Computed values

Within r²SCAN, orthorhombic Mg₃SSe₂ (Immm) (under biaxial strain of +1% in the (001) plane) is found to have a maximum first-shell bond length around selenium of 2.757 Å and a relative change in the (001) interplanar spacing of -0.513 %.
tetragonal HfTi₂Al₄ (I4/mmm) was studied in TM, where its ΔH_f equals -0.4 eV per atom.